Computed values

Within DFT-r2SCAN, Al2PAs (Pmc21) (at 6 GPa) is found to have a minimum optical phonon frequency ω_min at the Γ point (imaginary modes negative) of 72.33 1/cm, a directionally averaged lattice thermal conductivity κ_L at 300 K of 49.87 W/m·K and a direction-averaged lattice contribution to the thermal conductivity at 300 K with every element isotopically pure of 49.87 W/m·K.
In5As3SO2 (Pmm2) (ε_[100] = -0.8%, uniaxial) was studied in PET-OMat-S (machine-learned potential), where its minimum optical phonon frequency ω_min at the Γ point (imaginary modes negative) equals 19.58 1/cm.
Cu2ZnPbS2Se2 (Fmm2) was studied in DFT-PBEsol, where its minimum optical phonon frequency ω_min at the Γ point (imaginary modes negative) equals 57.48 1/cm.
Within DFT-r2SCAN, LaReSi2 (Cmcm) is found to have a minimum optical phonon frequency ω_min at the Γ point (imaginary modes negative) of 93.38 1/cm.
ZrVCu2Ge4 (P4mm) was studied in PET-OMAD-S (machine-learned potential), where its minimum optical phonon frequency ω_min at the Γ point (imaginary modes negative) equals 96.33 1/cm.
Na2GeMoN4 (I-4) (ε_[001] = +1.6%, uniaxial) was studied in DFT-PBEsol, where its minimum optical phonon frequency ω_min at the Γ point (imaginary modes negative) equals 131.1 1/cm, its relative permittivity ε_r (electronic contribution, averaged over directions) equals 5.639, its direction-averaged n(0) equals 2.375 and its optical birefringence (extraordinary minus ordinary) equals 0.047.
TiNbRu2 (P4/mmm) (+3.6% shear strain between [100] and [001]) was studied in DFT-r2SCAN, where its minimum optical phonon frequency ω_min at the Γ point (imaginary modes negative) equals 110.8 1/cm.
Mn2Fe (C2/c) was studied in PET-OMat-S (machine-learned potential), where its minimum optical phonon frequency ω_min at the Γ point (imaginary modes negative) equals 149.9 1/cm.
Ti2TaAl5 (I4/mmm) was studied in EAM (force field), where its minimum optical phonon frequency ω_min at the Γ point (imaginary modes negative) equals 82.00 1/cm.
Li6PO5F (F-43m) was studied in DFT-PBEsol, where its minimum optical phonon frequency ω_min at the Γ point (imaginary modes negative) equals -191.2 1/cm, its relative permittivity ε_r (electronic contribution, averaged over directions) equals 2.463, its direction-averaged n(0) equals 1.569 and its optical birefringence (extraordinary minus ordinary) equals 0.000.
ScZn2 (P-62m) was studied in SevenNet-0 (machine-learned potential) (remark: doubtful: it relaxed to a cell whose proportions differ from the given one's by over 8%), where its minimum optical phonon frequency ω_min at the Γ point (imaginary modes negative) equals 62.49 1/cm.
Within PET-OMAD-S (machine-learned potential), YRh2Sn (I4/mmm) (+1.5% shear strain between [110] and [001]) is found to have a minimum optical phonon frequency ω_min at the Γ point (imaginary modes negative) of 118.5 1/cm.
ZrPt2Ag (I4/mmm) was studied in PET-OMat-S (machine-learned potential), where its minimum optical phonon frequency ω_min at the Γ point (imaginary modes negative) equals 112.5 1/cm.
Within DFT-PBEsol, NbAsP (C2/m) ([001], [010] shear strain component = +2.4%) is found to have a minimum optical phonon frequency ω_min at the Γ point (imaginary modes negative) of 140.5 1/cm.
GaAl3As2Sb2 (P3m1) was studied in DFT-r2SCAN, where its minimum optical phonon frequency ω_min at the Γ point (imaginary modes negative) equals 45.69 1/cm.
AlGe2Sb (I-42d) (keeping the GaGe2Sb lattice) was studied in DFT-PBEsol, where its minimum optical phonon frequency ω_min at the Γ point (imaginary modes negative) equals 54.08 1/cm.
Within DFT-PBEsol, CaPdIn5 (P4/mmm) is found to have a minimum optical phonon frequency ω_min at the Γ point (imaginary modes negative) of 63.64 1/cm, a phonon resistivity ρ_ph perpendicular to c at T = 300 K of 11.77 uOhm cm, a c-axis ρ_e-ph at 300 K of 16.69 uOhm cm, a λ_e-ph of 0.370 and a mean free path of electrons at 300 K of 11.57 nm.
Within DFT-r2SCAN, NiAu2Zn3 (P4/mmm) is found to have a minimum optical phonon frequency ω_min at the Γ point (imaginary modes negative) of 50.50 1/cm.
Within DFT-r2SCAN, strontium zinc oxide (R-3m) is found to have a minimum optical phonon frequency ω_min at the Γ point (imaginary modes negative) of 118.4 1/cm.
Within DFT-PBEsol, Cs2MgTiTe4 (I-42m) is found to have a minimum optical phonon frequency ω_min at the Γ point (imaginary modes negative) of 40.80 1/cm, a relative permittivity ε_r (electronic contribution, averaged over directions) of 6.405 and a direction-averaged n(0) of 2.531.
Ag3NbSeTe3 (R3m) (keeping the K3NbSeTe3 lattice) was studied in DFT-PBEsol, where its minimum optical phonon frequency ω_min at the Γ point (imaginary modes negative) equals 19.07 1/cm.
Within DFT-r2SCAN, In2Al4P3Sb3 (P3m1) is found to have a minimum optical phonon frequency ω_min at the Γ point (imaginary modes negative) of 28.69 1/cm.
Within DFT-PBEsol, Mo4CoP (I422) is found to have a minimum optical phonon frequency ω_min at the Γ point (imaginary modes negative) of 78.55 1/cm, a phonon resistivity ρ_ph perpendicular to c at T = 300 K of 105.0 uOhm cm, a c-axis ρ_e-ph at 300 K of 97.35 uOhm cm, a λ_e-ph of 0.652 and a mean free path of electrons at 300 K of 1.795 nm.
KNaLi2Te2 (P4mm) was studied in DFT-PBEsol, where its minimum optical phonon frequency ω_min at the Γ point (imaginary modes negative) equals 67.85 1/cm, its relative permittivity ε_r (electronic contribution, averaged over directions) equals 4.987, its direction-averaged n(0) equals 2.233 and its optical birefringence (extraordinary minus ordinary) equals -0.061.
Within DFT-PBEsol, Sc4S (R-3m) (at 1 GPa) is found to have a minimum optical phonon frequency ω_min at the Γ point (imaginary modes negative) of 81.56 1/cm.
ZrTiPt2Si2 (P-4m2) (-1.6% biaxial strain in the (100) plane) was studied in r2SCAN+D3(BJ), where its minimum optical phonon frequency ω_min at the Γ point (imaginary modes negative) equals 106.3 1/cm, its relative permittivity ε_r (electronic contribution, averaged over directions) equals 15.58 and its direction-averaged n(0) equals 3.947.
C38-type manganese aluminum germanide ((110) biaxial strain, ε = -2%) was studied in DFT-PBEsol, where its minimum optical phonon frequency ω_min at the Γ point (imaginary modes negative) equals 125.1 1/cm.
ZnPt2In (Pmm2) (+1% (010) biaxial strain, out-of-plane dimension fixed) was studied in DFT-r2SCAN, where its minimum optical phonon frequency ω_min at the Γ point (imaginary modes negative) equals 45.87 1/cm.
Li2LaAlO4 (I-42m) was studied in MACE-MPA-0 (machine-learned potential), where its minimum optical phonon frequency ω_min at the Γ point (imaginary modes negative) equals 153.4 1/cm.
TiPtCu (P4/nmm) was studied in PET-MAD-S 1.6 (machine-learned potential), where its minimum optical phonon frequency ω_min at the Γ point (imaginary modes negative) equals 78.31 1/cm.
Within Stillinger-Weber (force field), Zn6S3Se2Te (P31m) is found to have a minimum optical phonon frequency ω_min at the Γ point (imaginary modes negative) of 92.45 1/cm.
Within DFT-r2SCAN, Cu2Ga2Se3S (C2) (under 4 GPa pressure) is found to have a minimum optical phonon frequency ω_min at the Γ point (imaginary modes negative) of 62.83 1/cm.